Rb2CdSeSO6 [R-3m, #166] by DFT (r2SCAN) → CBM effective mass 0.69 m₀
MoS2, sheet, +1% uniaxial strain along a shortest lattice vector by DFT (LDA) → CBM effective mass 0.44 m₀